DFT results

Compound  Space group  Method  Result
Li3CdSi  Cmcm  DFT-r2SCAN  wavelength of the reflectance dip 680 nm; reflectivity at the dip wavelength 27 %
Na<sub>2</sub>GaVF<sub>8</sub>  #65  r2SCAN+U shifted to the HSE06 gap  RI (long-wavelength limit) 1.43; ε<sub>∞</sub> 2.04; n at 589 nm 1.44; static electronic birefringence 0.062; optical anisotropy Δn (589 nm) 0.066; Abbe's number 78